Simulation summary

At the r2SCAN level, an O atom (bonded to 3 Ga at 1.87 to 2.02 Å) in amorphous-phase Ga2O3 (quenched sample no. 6, free of defects) (remark: such values missed their lab check; a learned potential made the glass) shows a quadrupole coupling C_Q of ¹⁷O of 4.31 MHz and a field-gradient asymmetry η of 0.41. At the r2SCAN level, an O atom (bonded to 1 In, 1 Ga and 2 Zn; 3.56 Å from the defect) at interstitial H (charge -1; as H on metal; nearest metals Zn at 1.6 Å, In at 2.3 Å, In at 2.6 Å, Zn at 3.7 Å and Ga at 3.7 Å) in amorphous 3:1:1 indium-gallium-zinc oxide (remark: such values missed their lab check; a learned potential made the glass; usually not the lowest form at this charge; includes a lasting rearrangement of the glass) shows a quadrupole coupling C_Q of ¹⁷O of -2.90 MHz and a field-gradient asymmetry η of 0.59. According to HSE06 on r2SCAN geometries, an O atom (bonded to 1 Ga and 3 Zn; 3.44 Å from the defect) at an O vacancy (charge +2; the missing O was bonded to 1 Ga and 2 Zn; nearest metals Zn at 1.8 Å, Ga at 1.9 Å, Zn at 2.2 Å, Ga at 3.1 Å and Zn at 3.4 Å) in a-GaZnO (Ga:Zn = 1:2) (remark: such values missed their lab check; a learned potential made the glass; includes a lasting rearrangement of the glass) has a quadrupole coupling C_Q of ¹⁷O of -2.56 MHz. At the LAK on r2SCAN geometries level, an O atom (bonded to 3 In; 2.83 Å from the defect) at an O vacancy (charge +2; the missing O was bonded to 2 In and 1 Ga; nearest metals In at 2.5 Å, Ga at 2.6 Å, In at 2.6 Å, In at 3.2 Å and In at 3.5 Å) in amorphous 4:1:1 indium-gallium-zinc oxide (remark: such values missed their lab check; a learned potential made the glass) shows a quadrupole coupling C_Q of ¹⁷O of 4.18 MHz.